Simulation summary

DFT (r2SCAN) run on alpha-quartz silica, F_O–Ge_Si complex, charge state +1 (remark: such values missed their lab check) finished: oxygen 1s initial-state chemical shift in binding energy, referenced to the perfect lattice and averaged over the 2 atoms in the lower-valued of 2 distinct sets lying 2.1 Å from the centre of the defect = 1.83 eV, initial-state chemical shift of the oxygen 1s binding energy, referenced to the perfect lattice, for the atom with the higher value of 2 distinct kinds lying 2.1 Å from the centre of the defect = 1.91 eV, initial-state Si 2p BE shift vs. pristine bulk (one atom, 2.5 Å from defect center) = 1.90 eV, initial-state O 1s BE shift vs. pristine bulk (one atom, 3.0 Å from defect center) = 1.35 eV, initial-state Si 2p BE shift vs. pristine bulk (one atom, 3.3 Å from defect center) = 0.95 eV, initial-state O 1s BE shift vs. pristine bulk (one atom, 3.3 Å from defect center) = 1.32 eV
DFT (r2SCAN) run on IGZO in P2/m, Li_Zn–V_O complex, row-ordered Ga/Zn, charge state +1, at the O site coordinated by 1 Zn (1.98 Å) and 3 In (2.15–2.17 Å) (remark: such values missed their lab check) finished: initial-state O 1s BE shift vs. pristine bulk (one atom, 1.9 Å from defect center) = -0.06 eV, initial-state O 1s BE shift vs. pristine bulk (one atom, 2.2 Å from defect center) = -0.25 eV, initial-state O 1s BE shift vs. pristine bulk (one atom, 2.3 Å from defect center) = -0.25 eV, initial-state O 1s BE shift vs. pristine bulk (one atom, 3.1 Å from defect center) = 0.29 eV, initial-state O 1s BE shift vs. pristine bulk (one atom, 3.4 Å from defect center) = 0.76 eV, initial-state O 1s BE shift vs. pristine bulk (one atom, 3.6 Å from defect center) = 0.62 eV
DFT (r2SCAN) run on ordered Hf0.5Zr0.5O2 in Pc, Mg_Hf, polar o-phase, (001) planes stacked Hf/Zr/Hf/Zr, q = -2 (remark: such values missed their lab check) finished: initial-state O 1s BE shift vs. pristine bulk (one atom, 3.6 Å from defect center) = -0.29 eV
DFT (r2SCAN) run on monoclinic HfO2 in P21/c, F on O's site next to S on O's site, charge +1, on the O site with 3 Hf at 2.04 to 2.14 Å (remark: such values missed their lab check) finished: initial-state O 1s BE shift vs. pristine bulk (one atom, 2.4 Å from defect center) = 0.30 eV, initial-state O 1s BE shift vs. pristine bulk (one atom, 2.6 Å from defect center) = 0.19 eV, initial-state O 1s BE shift vs. pristine bulk (one atom, 2.8 Å from defect center) = 0.14 eV, initial-state O 1s BE shift vs. pristine bulk (one atom, 2.9 Å from defect center) = 0.51 eV, initial-state O 1s BE shift vs. pristine bulk (one atom, 3.3 Å from defect center) = 0.27 eV, initial-state O 1s BE shift vs. pristine bulk (one atom, 3.5 Å from defect center) = 0.35 eV
DFT (r2SCAN) run on alpha-alumina, P_O, charge state +1 (remark: such values missed their lab check) finished: initial-state O 1s BE shift vs. pristine bulk (one atom, 4.2 Å from defect center) = 0.60 eV, initial-state O 1s BE shift vs. pristine bulk (one atom, 4.3 Å from defect center) = 0.65 eV, initial-state O 1s BE shift vs. pristine bulk (one atom, 4.6 Å from defect center) = 0.62 eV
DFT (r2SCAN) run on monoclinic ZrO2 in P21/c, interstitial Zr, charge 0 (remark: such values missed their lab check) finished: initial-state O 1s BE shift vs. pristine bulk (one atom, 2.1 Å from defect center) = 0.33 eV, initial-state O 1s ΔBE referenced to the defect-free host (1 atom, distance to defect center 2.2 Å, algebraic minimum over 2 nonequivalent sites at that distance) = 0.18 eV, initial-state chemical shift of the oxygen 1s binding energy, referenced to the perfect lattice, for the atom with the higher value of 2 distinct kinds lying 2.2 Å from the centre of the defect = 0.34 eV, initial-state O 1s ΔBE referenced to the defect-free host (1 atom, distance to defect center 2.3 Å, algebraic minimum over 2 nonequivalent sites at that distance) = -0.07 eV, initial-state chemical shift of the oxygen 1s binding energy, referenced to the perfect lattice, for the atom with the higher value of 2 distinct kinds lying 2.3 Å from the centre of the defect = 0.34 eV, initial-state O 1s ΔBE referenced to the defect-free host (1 atom, distance to defect center 2.4 Å, algebraic minimum over 2 nonequivalent sites at that distance) = 0.25 eV
DFT (r2SCAN) run on beta-gallium oxide, O_i–O_i complex, O site (3 × Ga, 1.84–1.94 Å), q = +2 (remark: such values missed their lab check) finished: initial-state O 1s core-level binding-energy shift relative to the perfect crystal, averaged over 2 atoms 2.9 Å from the defect center = 0.83 eV, initial-state O 1s BE shift vs. pristine bulk (one atom, 3.3 Å from defect center) = 0.69 eV, initial-state O 1s ΔBE referenced to the defect-free host (1 atom, distance to defect center 3.4 Å, algebraic minimum over 2 nonequivalent sites at that distance) = 0.71 eV, initial-state chemical shift of the oxygen 1s binding energy, referenced to the perfect lattice, for the atom with the higher value of 2 distinct kinds lying 3.4 Å from the centre of the defect = 1.05 eV
DFT (r2SCAN) run on wurtzite ZnO in P63mc, Ag on Zn's site, charge -1 (remark: such values missed their lab check) finished: oxygen 1s initial-state chemical shift in binding energy, referenced to the perfect lattice and averaged over the 3 atoms in the lower-valued of 2 distinct sets lying 2.3 Å from the centre of the defect = -0.96 eV, initial-state chemical shift of the oxygen 1s binding energy, referenced to the perfect lattice, for the atom with the higher value of 2 distinct kinds lying 2.3 Å from the centre of the defect = -0.86 eV
DFT (r2SCAN) run on bixbyite indium oxide, N_O–H_i complex, charge state 0 (remark: such values missed their lab check) finished: initial-state O 1s BE shift vs. pristine bulk (one atom, 2.4 Å from defect center) = -0.07 eV, initial-state O 1s BE shift vs. pristine bulk (one atom, 2.7 Å from defect center) = -0.18 eV, initial-state O 1s core-level binding-energy shift relative to the perfect crystal, averaged over 2 atoms 2.8 Å from the defect center = -0.07 eV, initial-state O 1s BE shift vs. pristine bulk (one atom, 3.3 Å from defect center) = 0.10 eV, initial-state O 1s core-level binding-energy shift relative to the perfect crystal, averaged over 2 atoms 3.4 Å from the defect center = 0.07 eV, initial-state O 1s BE shift vs. pristine bulk (one atom, 4.2 Å from defect center) = 0.06 eV